Simulation summary

[PET-OMAD-S (machine-learned potential)] La3Bi2Te in Immm, neutral tellurium interstitial, 30-site supercell, all Δμ = 0 relative to the elemental phases: formation energy = 0.58 eV
[BLYP+D3] Al5NP4 in I-4, neutral aluminum vacancy (next to 1 N), 30-site supercell, all Δμ = 0 relative to the elemental phases (remark: doubtful: it includes the strain energy of another functional's geometry): formation energy = 5.24 eV
[OFR2] GeCr2VSe6 in R3, neutral vanadium vacancy, 40-site supercell, all Δμ = 0 relative to the elemental phases (remark: doubtful: it includes the strain energy of another functional's geometry): formation energy = 2.66 eV
[PET-OMat-S (machine-learned potential)] ordered Ba0.75Sr0.25Mg2 in P3m1, neutral magnesium vacancy (site 1 of 4), 36-site supercell, all Δμ = 0 relative to the elemental phases: formation energy = 0.63 eV
[HSE] Nb6Mn3O11 in P-3m1, neutral Nb vacancy, 40-atom cell, from the pure elements (remark: not the ground state; doubtful: it includes the strain energy of another functional's geometry): formation energy = 3.78 eV
[optB88-vdW] ordered PbS0.25Se0.75 in Pmm2, neutral copper interstitial, 32-site supercell, all Δμ = 0 relative to the elemental phases (remark: doubtful: it includes the strain energy of another functional's geometry): formation energy = 1.71 eV
[MACE-MPA-0 (machine-learned potential)] Cs4AuCuAs2 in C2/m, neutral copper vacancy, 32-site supercell, all Δμ = 0 relative to the elemental phases: formation energy = 0.67 eV
[SevenNet-0 (machine-learned potential)] MnFe6Ga6 in Immm, neutral iron vacancy (site 2 of 2), 26-site supercell, all Δμ = 0 relative to the elemental phases: formation energy = 0.92 eV
[r2SCAN+rVV10] ZrRuFeSn in F-43m, neutral iron-on-tin antisite, 32-site supercell, all Δμ = 0 relative to the elemental phases (remark: doubtful: the cells may be in different spin or electronic states, so their differences needn't come from the stated change): formation energy = 0.89 eV
[GGA-PBEsol] KV5S8 in C2/m, neutral S vacancy (site 1 of 4), 28-atom cell, from the pure elements: formation energy = 2.84 eV
[r²SCAN] Au3VSe4 in P-43m, neutral Au vacancy, 32-atom cell, from the pure elements: formation energy = -0.24 eV
[MACE-MPA-0 (machine-learned potential)] SrAl2Te4 in I422, neutral Sr vacancy, 28-atom cell, from the pure elements: formation energy = 4.22 eV
[r²SCAN] Sc8C3NS3 in R-3m, neutral sulfur interstitial, 30-site supercell, all Δμ = 0 relative to the elemental phases: formation energy = -4.55 eV
[r²SCAN] ordered Sn0.75Ge0.25O2 in Cm, neutral germanium-on-tin antisite (site 3 of 3), 36-site supercell, all Δμ = 0 relative to the elemental phases: formation energy = 0.38 eV
[r2SCAN+SOC] BaIr2PdGa4 in R-3m, neutral palladium vacancy, 32-site supercell, all Δμ = 0 relative to the elemental phases (remark: doubtful: it includes the strain energy of another functional's geometry): formation energy = 0.77 eV
[OFR2] LaAu2GaSi in P4/nmm, neutral Ga-on-La antisite, 40-atom cell, from the pure elements (remark: doubtful: it includes the strain energy of another functional's geometry): formation energy = 4.43 eV